Calculated properties

Crystal & Space group & Case & Theory & Remark & Result & measured \\
\hline
rhombohedral MgLaAg$_2$ & No. 166 & - & r²SCAN & - & volume 24.0 Å³/atom & - \\
tetragonal ordered Rb$_{0.5}$Na$_{0.5}$LiTe & No. 99 & - & HSE06 & - & calculated band gap 2.64 eV & - \\
hexagonal Sc$_2$As & No. 189 & - & r²SCAN & doubtful & resistivity from phonons at 300 K (in the basal plane) 218.0 μΩ cm; resistivity from phonons at 300 K (along c) 96.12 μΩ cm; electron-phonon coupling constant λ 0.755; electrons' mean free path at 300 K 1.456 nm & - \\
tetragonal Mn$_2$Fe$_2$Ni & No. 107 & - & r²SCAN & - & volume 13.0 Å³/atom & - \\
hexagonal Ti$_4$AuZnC$_2$ & No. 187 & - & SevenNet-0 (machine-learned potential) & - & bulk modulus 114 GPa & - \\
orthorhombic LaYGaSn & No. 38 & - & SCAN & - & density of states within about 0.2 eV of the Fermi level 0.768 states/eV per atom; mean Fermi velocity 2.932 10⁵ m/s & - \\
orthorhombic Zr$_2$CO & No. 51 & - & HISS+SOC & - & density of states within about 0.2 eV of the Fermi level 0.201 states/eV per atom & - \\
trigonal AlSiP & No. 156 & -1.5% biaxial strain parallel to (0001) & PBEsol & - & volume 20.0 Å³/atom & - \\
VRuCu2 & P4/mmm & - & HSE06 & without LO-TO splitting & top optical phonon 263 cm-1 & - \\
TaPt2S3TeSe2 & Cm & - & HSE06+D3(BJ) & - & energy of formation -0.61 eV/atom & - \\
rhombohedral TaIrCoAl & No. 160 & -2% biaxial strain parallel to (110) & MACE-MPA-0 (machine-learned potential) & - & volume 14.0 Å³/atom & - \\
trigonal Fe$_2$Ga$_2$S$_5$ & No. 164 & uniaxially strained by +1.2% along [11$\bar{2}$0] & rMS-RPBEl & not the ground state & largest spin moment on one atom 3.522 μB & - \\
monoclinic Hf$_2$ZrSSe$_5$ & No. 8 & -1% biaxial strain parallel to (001) & rVV10 & - & volume 25.1 Å³/atom & - \\
tetragonal TaNiCu$_2$ & No. 99 & - & HISS & - & calculated band gap 0.00 eV & - \\
cubic Rh$_7$Ga & No. 225 & - & r2SCAN+rVV10+SOC & - & density of states within about 0.2 eV of the Fermi level 0.982 states/eV per atom & - \\
orthorhombic Sc$_3$Ru$_2$Pt & No. 65 & - & r²SCAN & - & electron-phonon coupling constant λ 0.154; electrons' mean free path at 300 K 23.02 nm & - \\
orthorhombic HgCd$_2$S$_2$Se & No. 44 & - & r²SCAN & - & bulk modulus 57 GPa & - \\
monoclinic Ti$_4$Ga$_3$Si$_5$ & No. 8 & - & r²SCAN & - & lowest optical phonon at the zone centre (negative if imaginary) 119.4 cm⁻¹ & - \\
tetragonal YAu$_2$Si$_2$ & No. 139 & - & PET-OMat-S (machine-learned potential) & without LO-TO splitting & top optical phonon 464 cm-1 & - \\
Ti2Co & I4/mcm & on the lattice of Zr2Co & LDA & - & density of states within about 0.2 eV of the Fermi level 1.430 states/eV per atom & - \\
delta-AuSn & P63/mmc & +3% uniaxial strain along [1-100], other dimensions held & SevenNet-l3i5 (machine-learned potential) & - & energy relative to the unstrained cell 5.600 meV/atom; uniaxial stress, positive in tension 2.412 GPa & - \\
Al5N2As2Sb & R3m & - & PET-OMAD-S (machine-learned potential) & - & shear modulus (Hill average) 21.59 GPa; Young's modulus (Hill average) 59.59 GPa; elastic constant C11 95.97 GPa; elastic constant C12 68.62 GPa; elastic constant C13 65.26 GPa; elastic constant C33 183.1 GPa & - \\
rhombohedral ordered Sn$_{0.1875}$Si$_{0.3125}$Ge$_{0.5}$ & No. 160 & - & PBEsol & - & energy of formation 0.08 eV/atom & - \\
trigonal ordered CaAuP$_{0.5}$Sb$_{0.5}$ & No. 156 & pressurized to 1 GPa & r²SCAN & - & density of states within about 0.2 eV of the Fermi level 0.106 states/eV per atom & - \\
trigonal Co$_2$AlSi$_2$ & No. 164 & +3% biaxial strain in (0001), no Poisson relaxation & r²SCAN & - & mean distance to the nearest neighbour 2.294 Å; shortest distance from Al to its first shell of neighbours 2.428 Å; longest distance from Al to its first shell of neighbours 2.428 Å & - \\
Cr2InB & P63/mmc & on the lattice of Cr2AlB & PET-OMat-S (machine-learned potential) & - & lowest optical phonon at the zone centre (negative if imaginary) 85.69 cm⁻¹ & - \\
tetragonal TiTaCu & No. 129 & pressurized to 3 GPa & HSE06 & without LO-TO splitting & top optical phonon 264 cm-1 & - \\
orthorhombic ordered In$_{0.5}$Al$_{0.5}$As$_{0.5}$Sb$_{0.5}$ & No. 25 & pressurized to 1 GPa & SevenNet-0 (machine-learned potential) & - & volume 29.1 Å³/atom & - \\
monoclinic yttrium(III) oxide & - & uniaxial ε_[100] = +2.25%, ε$_⊥$ = 0 & HSE06 & - & mean distance to the nearest neighbour 2.241 Å; shortest distance from Y to its first shell of neighbours 2.202 Å; longest distance from Y to its first shell of neighbours 2.776 Å & - \\
tetragonal digallium tritelluride & No. 109 & +1.5% biaxial strain parallel to (001) & r2SCAN+D3(BJ) & - & calculated band gap 1.36 eV & unstrained Ga2Te3 (F-43m): band gap = 1.3 eV \\
orthorhombic Li$_3$ClI$_2$ & No. 44 & - & PBEsol & - & static permittivity 5.2 & - \\
monoclinic TiSnSe$_2$Te$_2$ & No. 12 & in the unit cell of HfSnSe$_2$Te$_2$ & PET-MAD-S 1.6 (machine-learned potential) & doubtful: it relaxed to a cell whose proportions differ from the given one's by over 8% & lowest optical phonon at the zone centre (negative if imaginary) -75.81 cm⁻¹ & - \\